Computed values

Calculations on a neutral Si-on-Fe antisite in FeCo3Si4 in R3 (32-atom cell) with v2-sregTM yield an electronic density of states near the Fermi level (within about 0.4 eV) of 0.375 states/eV per atom, a net μ_spin per cell of 0.012 μB and a maximum site-projected spin moment of 0.004 μB.
Calculations on aluminum-site zinc (Zn_Al) (next to 2 Al and 10 Ni) in orthorhombic Ni13Al3 in Amm2 (1 of 6 replaced) with PBEsol yield an electronic density of states near the Fermi level (within about 0.4 eV) of 1.427 states/eV per atom, a near-EF spin polarization of -18.90 % and a maximum site-projected spin moment of 0.238 μB.
Calculations on rhombohedral AgCo4MnTe2Se6 in R3m with PBEsol yield an electronic density of states near the Fermi level (within about 0.4 eV) of 0.417 states/eV per atom, a near-EF spin polarization of 9.51 %, a maximum site-projected spin moment of 3.551 μB and a ΔE_mix vs. F-43m AgCo4MnSe8 and F-43m AgCo4MnTe8 of 10.16 meV atom⁻¹.
With r2SCAN, we obtain for rhombohedral Ir8SiO15 in R3 (short dopant–dopant distance) an electronic density of states near the Fermi level (within about 0.4 eV) of 0.571 states/eV per atom.